DFT results

1. ScRhCoIn in F-43m: r²SCAN formation energy per atom -0.5 eV per atom
2. triclinic Cu4Al4Te3SeS4 in P1, triclinic: GGA-PBEsol formation energy per atom -0.6 eV per atom
3. monoclinic Sr4Ni3PdIn4 in Pm, monoclinic: r²SCAN formation energy per atom -0.4 eV per atom
4. MnFe2Pt8 in C2/m: MACE-MPA-0 (machine-learned potential) formation energy per atom -0.2 eV per atom